DFT results

formula & space group & functional & V$_{zz}$(Zn) [×10²¹ V/m²] & asymmetry parameter of the electric field gradient at Zn & magnitude of the Zn quadrupole coupling constant [MHz] & max. NQR freq. (Zn) [MHz] & V$_{zz}$(In) [×10²¹ V/m²] & asymmetry parameter of the electric field gradient at In \\
\hline
triclinic Au$_{9}$ZnIn$_{2}$ & P-1 & DFT (r2SCAN) & 9.96 & 0.17 & 29.4 & 8.76 & 10.9 & 0.23 \\